{"compound": "fluorite-type PtSn2", "system": "Ga_Pt center, site fraction 1/8", "method": "HSE06 hybrid DFT", "remark": "doubtful", "ΔE_sub [eV]": 2.57}
{"compound": "AuAg3In", "space_group": "R3m, rhombohedral", "system": "Zn_In center, site fraction 1/7", "method": "GGA-PBEsol", "remark": "doubtful", "ΔE_sub [eV]": -0.37}
{"compound": "WAs2", "space_group": "C2/m, monoclinic", "system": "Re_W center, site fraction 1/12", "method": "r²SCAN+SOC", "remark": "doubtful: it includes the strain energy of another functional's geometry", "ΔE_sub [eV]": 0.38}
{"compound": "NaCl-type InTe", "system": "Pb_In center, site fraction 1/16", "method": "r2SCAN meta-GGA", "ΔE_sub [eV]": -0.01}
{"compound": "AgIn3Sn2S8", "space_group": "R3m", "system": "P substituting for Sn (6-fold site), 1 in 4", "method": "HSE06 hybrid DFT", "remark": "doubtful: it includes the strain energy of another functional's geometry", "ΔE_sub [eV]": 1.20}
{"compound": "RuRhNi2Al4", "space_group": "P4/mmm", "system": "Cu substituting for Ru, 1 in 4", "method": "GGA-PBEsol", "ΔE_sub [eV]": 0.83}
{"compound": "BSi2P", "space_group": "I-42d", "system": "Zn substituting for B, 1 in 10", "method": "GGA-PBEsol", "ΔE_sub [eV]": 2.35}
{"compound": "Ti", "space_group": "C2/m, monoclinic", "system": "Sc_Ti center (site 1 of 2), site fraction 1/36", "method": "HSE06 hybrid DFT", "ΔE_sub [eV]": 0.45}
{"compound": "Cu2InBi2Se2O4", "space_group": "I4/mmm", "system": "Fe substituting for Bi, 1 in 8", "method": "HSE06 hybrid DFT", "remark": "doubtful: it includes the strain energy of another functional's geometry", "ΔE_sub [eV]": -0.12}
{"compound": "Nb6SnS8", "space_group": "P-3, trigonal", "system": "Se_S center (4-fold site), site fraction 1/24", "method": "PET-OMat-S (machine-learned potential)", "ΔE_sub [eV]": 0.36}
{"compound": "RhSbSe4", "system": "I_Se center (next to 1 Rh and 2 Sb) in a sheet, site fraction 1/24", "method": "SevenNet-0+D3(BJ) (machine-learned potential)", "ΔE_sub [eV]": -0.54}
{"compound": "CdGaNO", "space_group": "Pca21, orthorhombic", "system": "Pb_Ga center, site fraction 1/8", "method": "r²SCAN+rVV10", "ΔE_sub [eV]": 3.48}